Calculations on ZrS2 (zirconium disulfide) [P6_3mc, no. 186] ([11-20] axis strained uniaxially by +2%) with r²SCAN yield a calculated smallest direct gap of 1.835 eV.
Calculations on Hg2AsI2 [P-1, no. 2] with HSE06+D3(BJ) yield a minimum optical phonon frequency ω_min at the Γ point (imaginary modes negative) of 27.27 cm-1.
With TM, we obtain for Pd3Si2 (palladium silicide) [R-3m, no. 166] a volume per atom of 14.0 Å³ per atom.
Calculations on Sc3C2 [P-3m1] with rev-vdW-DF2 yield a volume per atom of 16.2 Å³ per atom.
With r²SCAN, we obtain for BeSnP2 (beryllium tin phosphide) [I-42d, no. 122] a ρ of 3.962 g cm⁻³, a ⟨dNN⟩ of 2.277 angstrom, a lattice constant a of 5.408 angstrom, a c-axis lattice parameter of 10.87 angstrom and an average distance from the Be site to its 4 nearest neighbors of 2.198 angstrom.
With HSE06+D3(BJ), we obtain for SbS2 [C2/m, no. 12] ((001) plane strained biaxially by +1%, remaining dimensions unchanged) a minimum optical phonon frequency ω_min at the Γ point (imaginary modes negative) of 15.22 cm-1.
Calculations on SrSnSe2 (strontium tin selenide) [Cm, no. 8] with r2SCAN-L yield a harmonic mean of the directional hole effective masses of 0.166 m0.
With AK13, we obtain for KNaAsH [P3m1, no. 156] an average electronic part of the relative permittivity of 3.332 and a polarization-averaged long-wavelength refractive index of 1.825.
With PET-MAD-S 1.6 (machine-learned potential), we obtain for AgCu2I4 (silver copper iodide) [P-42m, no. 111] an elastic modulus C44 of 9.89 GPa, a Poisson's ratio (Voigt–Reuss–Hill average) of 0.337, an aggregate compressional wave velocity VP of 2.463 km s⁻¹, an aggregate shear-wave velocity VS of 1.220 km s⁻¹ and an elastic-constant Debye temperature TD of 128.0 K.
Calculations on Zn8S5Te3 [P3m1, no. 156] with Stillinger-Weber (force field) (remark: without LO-TO splitting) yield an ω_max(Γ) of 442 cm-1.
Calculations on intermetallic ScNbRu4 [F-43m, no. 216] (using the ScNbCo4 cell parameters) with vdW-DF-cx yield a density of states within about 0.2 eV of the Fermi energy of 0.925 states/eV per atom.
With HISS, we obtain for K4OBrI [I4mm] a calculated smallest direct gap of 2.946 eV.
With HSE12s, we obtain for intermetallic CuAg [I4_1/amd, no. 141] a minimum optical phonon frequency ω_min at the Γ point (imaginary modes negative) of 107.3 cm-1.
Calculations on Ta2W2CN3 [Pmm2, no. 25] with MACE-MPA-0 (machine-learned potential) (remark: without LO-TO splitting) yield an ω_max(Γ) of 504 cm-1.
With r²SCAN, we obtain for AuAlTe2 (gold aluminum telluride) [I-42d, no. 122] a volume per atom of 30.0 Å³ per atom.
Calculations on LaPdP [I41md] with PET-OMat-S (machine-learned potential) yield a GH of 35.31 GPa, an isotropic Young's modulus in the Voigt–Reuss–Hill (VRH) scheme of 94.73 GPa, an elastic modulus C11 of 143.3 GPa, an elastic modulus C12 of 76.03 GPa, an elastic modulus C13 of 73.81 GPa and an elastic modulus C33 of 163.8 GPa.